First-principles data

crystal & theory & remark & Γ$_{hop}$ per path for step descent at 25 °C [s⁻¹] & Γ$_{hop}$ per path for step descent at 100 °C [s⁻¹] & Γ$_{hop}$ per path for step descent at 250 °C [s⁻¹] & Γ$_{hop}$ per path for step descent at 400 °C [s⁻¹] \\
\hline
a single Cu adatom at an A step (with a square microfacet), with Mg in every second site of its edge, of Cu(111) & transition-state theory on r2SCAN+rVV10 & this method missed its lab check on barriers; the adatom is metastable, as it's lower once it enters or rearranges the surface; the added element's arrangement is assumed & 14 & 3300 & 1.7e+06 & 5.4e+07 \\